Computed values

formula & case & theory & remark & shortest O_ads–W_surf bond distance [Å] \\
\hline
BuPO3H2 adsorbed on bare W(110) & molecularly adsorbed at 0.67 per nm² & vdW-DF2 & at best metastable, as a reacted form is lower in r2SCAN+rVV10 & 2.36 \\